Simulation summary

formula & symmetry & system & functional & remark & work function Φ [eV] \\
\hline
MgCa$_{4}$(110) surface & P$\bar{4}$2$_{1}$c, #114 & thickness t = 14.9 Å & r2SCAN & - & 2.84 \\
IrNiCu2 & P4mm & (110) surface, 7.4 Å film & HSE06 & - & 4.76 \\
Al$_{4}$Co$_{2}$Ir(0001) surface & R$\bar{3}$m, #166 & thickness t = 19.4 Å & TM & - & 4.57 \\
BaSrMgIn & F-43m & (110) surface, 8.8 Å film & r²SCAN+D3(BJ) & - & 2.88 \\
Cu$_{4}$Pd$_{4}$Pt(110) surface & I4/mmm, #139 & thickness t = 11.4 Å & HSEsol & - & 5.02 \\
ScAsTe & - & thin (010)-oriented layer, thickness ≈ 8 Å, indices referred to the ordered cell, Bi substituted for the outermost As & PBEsol & - & 4.25 \\
GaNiPtRh(110) surface & F$\bar{4}$3m, #216 & thickness t = 8.4 Å & HSE06 & doubtful & 4.71 \\
Zr3Se4Te2 & - & neutral Se vacancy (site 2 of 2) in a sheet, 27-atom cell & PBEsol & - & 4.80 \\
TaRhP & Pnma & (001) surface, 7.1 Å film & r²SCAN+D3(BJ)-ATM & - & 4.22 \\
Ga$_{2}$ZnAuBa(100) surface & I$\bar{4}$m2, #119 & thickness t = 6.9 Å & PBEsol & - & 3.37 \\
ZnZrSc$_{2}$ & - & thin (110)-oriented layer, thickness ≈ 9 Å, indices referred to the ordered cell, Al substituted for the outermost Sc & HSE06 & - & 3.71 \\
MoReS3Se & P2/m & sheet, 4 layers & r2SCAN & - & 4.36 \\
GaMgAs(001) surface & C2, #5 & thickness t = 7.5 Å & r²SCAN+D3(BJ)-ATM & - & 3.21 \\
Cu$_{2}$Ni$_{3}$Co(100) surface & Pmn2$_{1}$, #31 & thickness t = 3.7 Å & PBEsol & - & 4.59 \\
MnWTa$_{2}$ & - & thin (100)-oriented layer, approx. thickness: 9 Å, orientation: {110} (parent cubic basis), substitution: Re for outermost Mn & HSE06 & - & 4.92 \\
NiCa$_{2}$(010) surface & Pnma, #62 & thickness t = 9.9 Å & OFR2 & - & 2.95 \\
AuCuIn4 & P4/mmm & (101) surface, 11.1 Å film & HSE06 & - & 4.06 \\
CaScHf2N4 & Imma & (110) surface, 11.4 Å film & PBEsol & - & 2.22 \\
GeSiCSn(010) surface & Pmm2, #25 & thickness t = 16.9 Å & HSE12s & doubtful & 4.52 \\
Zn$_{2}$CuAu(100) surface & Pmmn, #59 & thickness t = 4.4 Å & HSE06 & - & 4.53 \\
ReCr2O6 & P42/mnm & (001) surface, 9.0 Å film & r2SCAN & - & 3.82 \\
Ga$_{2}$InP$_{2}$Sb(010) surface & Imm2, #44 & thickness t = 6.2 Å & LDA & - & 4.86 \\
Ti$_{2}$TaSi$_{3}$(100) surface & P2/m, #10 & thickness t = 8.4 Å & r2SCAN & - & 3.60 \\
AlFe$_{5}$V$_{4}$(110) surface & P4/mmm, #123 & thickness t = 6.0 Å & r2SCAN & doubtful & 4.67 \\